Simulation summary

neutral Al atom interacting with a neutral Co atom in vacuum, collision: head-on, energy: CM frame, electronic state: lowest found / scalar-relativistic MP2 (remark: not checked against measurements; less sure, as one determinant describes the pair poorly; far from CCSD(T), as second order isn't enough) / distance of closest approach at 30 eV: 1.109 Å
neutral Li atom interacting with a neutral Ta atom in vacuum, collision: head-on, energy: CM frame, electronic state: lowest found / scalar-relativistic r²SCAN (remark: not checked against measurements) / distance of closest approach at 300 eV: 0.531 Å / distance of closest approach at 1000 eV: 0.347 Å / distance of closest approach at 3000 eV: 0.2182 Å